First-principles data

compound	case	theory	remark	log₁₀ of the forward rate constant kf (s⁻¹) at 200 °C	log₁₀ of the forward rate constant kf (s⁻¹) at 300 °C	log₁₀ of the forward rate constant kf (s⁻¹) at 400 °C	log₁₀(k_−1/s⁻¹), reverse step, per site with θ = 1 for each reacting adsorbate, T = 300 °C
elementary step CH2CH* + * → C2H2* + H* on tetragonal MoSi2(112) with Si termination	-	harmonic transition-state theory on r²SCAN+rVV10//rev-vdW-DF2	the same calculation in rev-vdW-DF2 missed its lab check on barriers; the surface itself rearranges	-2.0	0.4	2.1	-1.0
HI(ads) → H(ads) + I(ads) on Rh(111) with 6.0 I atoms per nm² preadsorbed	1.01 nm² cell	harmonic transition-state theory on rev-vdW-DF2	this method missed its lab check on clean surfaces' barriers; the saddle is mainly another motion than the bond's breaking	11.4	11.8	12.0	4.1